Al12Mg16Ti (space group I-43m, No. 217) / DFT-r2SCAN / number of electrons in occupied 3d states per Ti atom 3.0 / mean energy of the filled titanium 3d states measured from the Fermi level -1.37 eV / number of electrons in occupied 3p states per Al atom 3.0 / mean energy of the filled aluminum 3p states measured from the Fermi level -3.33 eV
CCr2Ge2Sc2 (space group C2/m, No. 12) / DFT-r2SCAN / number of electrons in occupied 3d states per Sc atom 1.8 / mean energy of the filled scandium 3d states measured from the Fermi level -2.44 eV / number of electrons in occupied 3d states per Cr atom 5.1 / mean energy of the filled chromium 3d states measured from the Fermi level -2.42 eV / number of electrons in occupied 4s states per Ge atom 1.4 / mean energy of the filled germanium 4s states measured from the Fermi level -9.38 eV
Gd2Mg3PdRh2Y (space group Amm2, No. 38) / DFT-r2SCAN / number of electrons in occupied 4d states per Rh atom 8.6 / mean energy of the filled rhodium 4d states measured from the Fermi level -2.34 eV / number of electrons in occupied 4d states per Pd atom 9.6 / mean energy of the filled palladium 4d states measured from the Fermi level -3.56 eV
Mg4IrPdIn2 (space group P-6m2) / DFT-r2SCAN / number of electrons in occupied 5p states per In atom 2.8 / mean energy of the filled indium 5p states measured from the Fermi level -2.79 eV
Ba6Br3ClPt2 (space group C2/m, No. 12) / r2SCAN+rVV10 / number of electrons in occupied 3p states per Cl atom 5.8 / mean energy of the filled chlorine 3p states measured from the Fermi level -6.76 eV
Ca2Au3Zn2 (space group C2/m) / DFT-r2SCAN / number of electrons in occupied 5d states per Au atom 9.8 / mean energy of the filled gold 5d states measured from the Fermi level -4.80 eV / number of electrons in occupied 3d states per Zn atom 10 / mean energy of the filled zinc 3d states measured from the Fermi level -7.59 eV
Ag4Pd5Zn (space group P4/mmm, No. 123) / DFT-r2SCAN / number of electrons in occupied 4d states per Pd atom 9.5 / mean energy of the filled palladium 4d states measured from the Fermi level -2.19 eV / number of electrons in occupied 4d states per Ag atom 9.8 / mean energy of the filled silver 4d states measured from the Fermi level -4.27 eV / number of electrons in occupied 3d states per Zn atom 10 / mean energy of the filled zinc 3d states measured from the Fermi level -7.17 eV
Ag3Cl8Pu (space group C2/m, No. 12) / r2SCAN+rVV10 / number of electrons in occupied 4d states per Ag atom 9.8 / mean energy of the filled silver 4d states measured from the Fermi level -2.46 eV / number of electrons in occupied 6d states per Pu atom 2.2 / number of electrons in occupied 5f states per Pu atom 4.9 / mean energy of the filled plutonium 5f states measured from the Fermi level -1.84 eV / number of electrons in occupied 3p states per Cl atom 5.4
CuPd3Sb8 (space group R-3, No. 148) / DFT-r2SCAN / number of electrons in occupied 4d states per Pd atom 9.2 / mean energy of the filled palladium 4d states measured from the Fermi level -3.89 eV / number of electrons in occupied 3d states per Cu atom 9.7 / mean energy of the filled copper 3d states measured from the Fermi level -3.73 eV / number of electrons in occupied 5s states per Sb atom 1.7 / mean energy of the filled antimony 5s states measured from the Fermi level -9.29 eV
Ca2CsF7Na2 (space group I4/mmm, No. 139) / DFT-r2SCAN / number of electrons in occupied 5p states per Cs atom 5.9 / centroid of the occupied Cs 5p PDOS (E_VBM = 0) -4.65 eV / number of electrons in occupied 2p states per F atom 5.8 / centroid of the occupied F 2p PDOS (E_VBM = 0) -0.85 eV
CrGe2Rh4 (space group R-3m, No. 166) / DFT-r2SCAN / number of electrons in occupied 4p states per Ge atom 2.7 / mean energy of the filled germanium 4p states measured from the Fermi level -4.49 eV
Al2CoIr (space group P4/mmm, No. 123) / DFT-r2SCAN / number of electrons in occupied 3d states per Co atom 8.1 / mean energy of the filled cobalt 3d states measured from the Fermi level -1.96 eV / number of electrons in occupied 5d states per Ir atom 8.2 / mean energy of the filled iridium 5d states measured from the Fermi level -3.67 eV / number of electrons in occupied 3p states per Al atom 2.2 / mean energy of the filled aluminum 3p states measured from the Fermi level -4.77 eV
ScMgAu2Ga2 (space group P-3m1) / DFT-r2SCAN / number of electrons in occupied 3d states per Sc atom 2.0 / mean energy of the filled scandium 3d states measured from the Fermi level -2.29 eV / number of electrons in occupied 5d states per Au atom 9.6 / mean energy of the filled gold 5d states measured from the Fermi level -5.39 eV / number of electrons in occupied 4s states per Ga atom 1.4 / mean energy of the filled gallium 4s states measured from the Fermi level -6.85 eV
Mn3Co3Ga2 (space group Pmmm) / DFT-r2SCAN / number of electrons in occupied 3d states per Mn atom 5.7 / mean energy of the filled manganese 3d states measured from the Fermi level -2.85 eV / number of electrons in occupied 3d states per Co atom 7.8 / mean energy of the filled cobalt 3d states measured from the Fermi level -2.71 eV / number of electrons in occupied 4s states per Ga atom 1.3 / mean energy of the filled gallium 4s states measured from the Fermi level -7.61 eV
Ge2N2O (space group Cmc2_1, No. 36) / DFT-r2SCAN / number of electrons in occupied 4s states per Ge atom 0.8 / centroid of the occupied Ge 4s PDOS (E_VBM = 0) -9.52 eV / number of electrons in occupied 4p states per Ge atom 1.1 / centroid of the occupied Ge 4p PDOS (E_VBM = 0) -4.29 eV / number of electrons in occupied 2p states per O atom 5.0 / centroid of the occupied O 2p PDOS (E_VBM = 0) -2.76 eV
Fe2O5Sr3 (space group Immm, No. 71) / r2SCAN+U / number of electrons in occupied 3d states per Fe atom 6.1 / centroid of the occupied Fe 3d PDOS (E_VBM = 0) -3.96 eV / number of electrons in occupied 2p states per O atom 5.3 / centroid of the occupied O 2p PDOS (E_VBM = 0) -2.70 eV
AgCa5Pd4 (space group P4/mmm, No. 123) / DFT-r2SCAN / number of electrons in occupied 4d states per Pd atom 9.7 / mean energy of the filled palladium 4d states measured from the Fermi level -2.72 eV / number of electrons in occupied 4d states per Ag atom 9.9 / mean energy of the filled silver 4d states measured from the Fermi level -5.02 eV
Bi3O7Pb (space group C222_1, No. 20) / DFT-r2SCAN / number of electrons in occupied 6p states per Bi atom 1.3 / centroid of the occupied Bi 6p PDOS (E_VBM = 0) -4.02 eV / number of electrons in occupied 2p states per O atom 4.9 / centroid of the occupied O 2p PDOS (E_VBM = 0) -2.81 eV
Pt2Sc4Sn (space group P6_3/mmc, No. 194) / DFT-r2SCAN / number of electrons in occupied 3d states per Sc atom 1.8 / mean energy of the filled scandium 3d states measured from the Fermi level -2.28 eV / number of electrons in occupied 5d states per Pt atom 9.0 / mean energy of the filled platinum 5d states measured from the Fermi level -3.78 eV / number of electrons in occupied 5s states per Sn atom 1.4 / mean energy of the filled tin 5s states measured from the Fermi level -8.03 eV
HO4STl (space group P2_1/m, No. 11) / DFT-r2SCAN / number of electrons in occupied 6s states per Tl atom 1.9 / centroid of the occupied Tl 6s PDOS (E_VBM = 0) -1.88 eV / number of electrons in occupied 6p states per Tl atom 0.4 / centroid of the occupied Tl 6p PDOS (E_VBM = 0) -3.62 eV / number of electrons in occupied 1s states per H atom 0.4 / centroid of the occupied H 1s PDOS (E_VBM = 0) -8.60 eV
AuKSe3 (space group C2/c, No. 15) / r2SCAN+rVV10 / number of electrons in occupied 3p states per K atom 6.0 / centroid of the occupied K 3p PDOS (E_VBM = 0) -13.60 eV / number of electrons in occupied 5d states per Au atom 9.6 / centroid of the occupied Au 5d PDOS (E_VBM = 0) -3.36 eV / number of electrons in occupied 4p states per Se atom 4.4 / centroid of the occupied Se 4p PDOS (E_VBM = 0) -2.70 eV
Au2CdF8 (space group P4/mcc, No. 124) / DFT-r2SCAN / number of electrons in occupied 4d states per Cd atom 9.9 / centroid of the occupied Cd 4d PDOS (E_VBM = 0) -5.50 eV / number of electrons in occupied 5d states per Au atom 8.6 / centroid of the occupied Au 5d PDOS (E_VBM = 0) -2.67 eV / number of electrons in occupied 2p states per F atom 5.6 / centroid of the occupied F 2p PDOS (E_VBM = 0) -2.93 eV
K3NO3 (space group I4cm, No. 108) / DFT-r2SCAN / number of electrons in occupied 3p states per K atom 6.0 / centroid of the occupied K 3p PDOS (E_VBM = 0) -13.86 eV / number of electrons in occupied 2p states per N atom 2.5 / centroid of the occupied N 2p PDOS (E_VBM = 0) -8.45 eV / number of electrons in occupied 2p states per O atom 4.6 / centroid of the occupied O 2p PDOS (E_VBM = 0) -3.62 eV
Pd12Ag3Ge (space group P4/mmm) / DFT-r2SCAN / number of electrons in occupied 4d states per Pd atom 9.3 / mean energy of the filled palladium 4d states measured from the Fermi level -2.40 eV / number of electrons in occupied 4d states per Ag atom 9.8 / mean energy of the filled silver 4d states measured from the Fermi level -4.26 eV / number of electrons in occupied 4s states per Ge atom 1.5 / mean energy of the filled germanium 4s states measured from the Fermi level -8.92 eV
InSn3Y4 (space group Pmm2, No. 25) / DFT-r2SCAN / number of electrons in occupied 4d states per Y atom 2.1 / mean energy of the filled yttrium 4d states measured from the Fermi level -1.76 eV / number of electrons in occupied 5s states per In atom 1.2 / mean energy of the filled indium 5s states measured from the Fermi level -5.67 eV / number of electrons in occupied 5p states per In atom 2.4 / mean energy of the filled indium 5p states measured from the Fermi level -2.04 eV
C4Mg3O12Sr (space group R32, No. 155) / DFT-r2SCAN / number of electrons in occupied 2p states per C atom 1.4 / centroid of the occupied C 2p PDOS (E_VBM = 0) -6.15 eV / number of electrons in occupied 2p states per O atom 4.9 / centroid of the occupied O 2p PDOS (E_VBM = 0) -3.30 eV
Ga3IrLa4 (space group Pmm2, No. 25) / DFT-r2SCAN / number of electrons in occupied 4s states per Ga atom 1.1 / mean energy of the filled gallium 4s states measured from the Fermi level -6.05 eV / number of electrons in occupied 4p states per Ga atom 2.1 / mean energy of the filled gallium 4p states measured from the Fermi level -1.64 eV
BIn2Pd6 (space group Fm-3m, No. 225) / DFT-r2SCAN / number of electrons in occupied 4d states per Pd atom 9.3 / mean energy of the filled palladium 4d states measured from the Fermi level -3.46 eV / number of electrons in occupied 5s states per In atom 1.1 / mean energy of the filled indium 5s states measured from the Fermi level -6.28 eV / number of electrons in occupied 5p states per In atom 1.9 / mean energy of the filled indium 5p states measured from the Fermi level -3.95 eV
C4N3OTi8 (space group R-3m, No. 166) / DFT-r2SCAN / number of electrons in occupied 3d states per Ti atom 2.6 / mean energy of the filled titanium 3d states measured from the Fermi level -3.82 eV / number of electrons in occupied 2p states per C atom 3.4 / mean energy of the filled carbon 2p states measured from the Fermi level -3.81 eV / number of electrons in occupied 2p states per O atom 5.0 / mean energy of the filled oxygen 2p states measured from the Fermi level -6.74 eV
CoFeNpP2 (space group I-4m2, No. 119) / DFT-r2SCAN / number of electrons in occupied 6d states per Np atom 2.5 / number of electrons in occupied 5f states per Np atom 4.2 / mean energy of the filled neptunium 5f states measured from the Fermi level -1.02 eV / number of electrons in occupied 3d states per Fe atom 7.1 / mean energy of the filled iron 3d states measured from the Fermi level -2.21 eV / number of electrons in occupied 3d states per Co atom 8.0
KAg2MnCl8 (space group P-1) / r2SCAN+U+rVV10 / number of electrons in occupied 3p states per K atom 6.0 / centroid of the occupied K 3p PDOS (E_VBM = 0) -12.22 eV / number of electrons in occupied 4d states per Ag atom 9.5 / centroid of the occupied Ag 4d PDOS (E_VBM = 0) -3.26 eV / number of electrons in occupied 3d states per Mn atom 5.1 / centroid of the occupied Mn 3d PDOS (E_VBM = 0) -4.02 eV
Sc3Cu2 (space group P4/mmm) / DFT-r2SCAN / number of electrons in occupied 3d states per Sc atom 1.9 / mean energy of the filled scandium 3d states measured from the Fermi level -1.52 eV / number of electrons in occupied 3d states per Cu atom 9.7 / mean energy of the filled copper 3d states measured from the Fermi level -3.37 eV